Simulation summary

When CdIn₇Ga₂ON₉ in P1, no. 1 is calculated with r2SCAN, the shear modulus is 59 GPa. When KNaTa₂O₆ in Fm3̄m, no. 225 is calculated with r2SCAN, the shear modulus is 129 GPa and the Young's modulus is 322 GPa. We ran r²SCAN+U on GeWO₄ in P2₁3, no. 198 and found that its shear modulus is 14 GPa and its Young's modulus is 30 GPa. We ran r²SCAN+rVV10 on Sc₂SnSe₄ in Pnma, no. 62 and found that its shear modulus is 23 GPa and its Young's modulus is 60 GPa. We ran r2SCAN on YReC₂ in P6₃/mmc, no. 194 and found that its shear modulus is 160 GPa and its Young's modulus is 398 GPa. We ran r²SCAN+rVV10 on ordered PbTe₀.₇₅S₀.₂₅ in R3̄m, no. 166 and found that its shear modulus is 28 GPa and its Young's modulus is 70 GPa. When defect chalcopyrite MgGa₂Se₄ is calculated with r²SCAN+rVV10, the shear modulus is 22 GPa and the Young's modulus is 55 GPa. We ran r2SCAN on CaPb3S4 in Pm-3m and found that its shear modulus is 33 GPa and its Young's modulus is 84 GPa.